First-principles data

r²SCAN gives an O atom (bonded to 1 In and 3 Zn; 3.60 Å from the defect) at interstitial H (charge -1; as a hydroxyl; nearest metals Zn at 2.4 Å, Zn at 2.5 Å, Zn at 2.5 Å, Ga at 2.7 Å and In at 2.8 Å) in amorphous mixed oxide of indium, gallium and zinc in the atomic proportions 5:1:6 (remark: not checked against measurements; a learned potential made the glass; it may ionize in a larger cell; metals trap two of the electrons, and in HSE06 such forms are almost never as stable as charge +1; includes a lasting rearrangement of the glass; without the cell's charged background, about 0.2 eV higher per unit of positive charge; with the core hole its sign may differ) an initial-state O 1s binding-energy shift (relative to its element's mean in the defect-free film) of -0.23 eV and an initial-state O 1s binding-energy shift (relative to the same atom without the defect) of -0.20 eV.